Calculated properties

When diffusive transport of silicon along the Σ3[1-10](112) symmetric tilt GB in tungsten (bcc) is calculated with RPBE (remark: the same calculation in r2SCAN missed its lab check), the segregation energy from its most stable site in bulk W (negative if bound) is -0.36 eV.